{"compound": "4H-silicon carbide", "system": "complex of N in an interstitial position and N in an interstitial position, 4H polytype, charge -1, spin 1/2, about C1 symmetry, nucleus: C with 4 Si at 1.82 to 1.94 Å, 2.36 Å from the atom with the most spin", "method": "r²SCAN on HSE06 geometries", "remark": "this charge is never the stable one; in a test radical the isotropic part was over 25% off the all-electron value", "¹³C Fermi contact term a [MHz]": 51.0, "¹³C anisotropic hyperfine parameter b (A∥ = a + 2b) [MHz]": 6.40}
{"compound": "diamond (carbon)", "system": "interstitial C, charge -1, spin 1/2, about C2v symmetry, nucleus: C with 4 C at 1.52 to 1.55 Å, 2.45 Å from the atom with the most spin, mean of 2 alike", "method": "r²SCAN on HSE06 geometries", "remark": "in a test radical the isotropic part was over 25% off the all-electron value", "¹³C Fermi contact term a [MHz]": 15.9, "¹³C anisotropic hyperfine parameter b (A∥ = a + 2b) [MHz]": 1.24}